DFT results

| Crystal | Symmetry | System | measured | Method | Remark | Computed smallest direct gap [eV] |
|---|---|---|---|---|---|---|
| In3Ga4P6As | Cm | -2.25% biaxial strain in the (100) plane | - | HSE06 hybrid DFT | - | 1.901 |
| In2Si2P3Br3 | - | two-dimensional crystal | - | WC | - | 1.558 |
| TlI-type tin monosulfide | - | - | SnS (α, orthorhombic): smallest direct gap 1.3 eV | HSE12s | - | 1.189 |
| Ti2SnPtS8 | P3m1 | -2.4% biaxial strain in the (0001) plane | - | HSE06 hybrid DFT | - | 1.216 |
| B3N2P | Fmm2 | - | - | r2SCAN+D4 | - | 0.749 |
| silver bismuth telluride | R3m | - | AgBiTe2 (rocksalt (B1), Fm-3m): band gap 0.3 eV | r2SCAN+D3(BJ) | doubtful: it relaxed to a cell whose proportions differ from the given one's by over 8% | 1.157 |
| BeCdZnSe3 | Imm2 | - | - | PBEsol+D3(BJ) | - | 1.473 |
| C5FeO5 | C2/c | at 4 GPa | - | SOGGA | - | 3.495 |